Compound	System	Theory	Remark	Formation energy of substitutional Ru on the Si site (referenced to the elemental solids) [eV]
Ru_Si defect 5.0 Å beneath the Si/Ti-terminated (210) surface of TiSi	axes b < c < a	BEEF-vdW on rescaled rev-vdW-DF2 geometries	the same calculation in rev-vdW-DF2 missed its lab check on pure metals	1.56